ωB97X-D3(BJ) run on reactant complex of the gas-phase silylation Mo(N(CH3)2)4 + SiH2Cl2 → Mo(N(CH3)2)3(SiHCl2) + HN(CH3)2, singlet finished: d(H–N) for the bond formed by the reaction = 2.42 angstrom, hydrogen-nitrogen bond order from Mayer analysis for the bond that the reaction forms = 0.00
ωB97X-D3(BJ) run on RC for the gas-phase protolysis Hf(N(CH3)2)4 + N2H4 → Hf(N(CH3)2)3(NH2NH) + HN(CH3)2, singlet finished: d(H–N) for the bond formed by the reaction = 2.23 angstrom, hydrogen-nitrogen bond order from Mayer analysis for the bond that the reaction forms = 0.00
ωB97X-D3(BJ) run on reactant complex of the gas-phase protolysis Ru(Me-amd)2(CO)2 + HN(CH3)2 → Ru(N(CH3)2)(Me-amd)(CO)2 + HMe-amd, singlet; HMe-amd: N,N'-dimethylacetamidine, Me-amd: N,N'-dimethylacetamidinate finished: d(H–N) for the bond formed by the reaction = 1.76 angstrom, hydrogen-nitrogen bond order from Mayer analysis for the bond that the reaction forms = 0.13
ωB97X-D3(BJ) run on gas-phase reaction between CrO2Cl2 and N2H4 yielding the addition product CrO(NH2NH)(OH)Cl2 (remark: spin-contaminated; hybrids probably favor this open-shell state too much) finished: internuclear distance R(H-N) of the ruptured bond in the reaction product = 3.41 angstrom, MBO(H···N) for the cleaved bond in the product = 0.00, length of the newly formed Cr–N bond in the product = 2.03 angstrom, Mayer bond index for the Cr-N bond formed in the product = 0.59, length of the newly formed H–O bond in the product = 0.97 angstrom, Mayer bond index for the H-O bond formed in the product = 0.94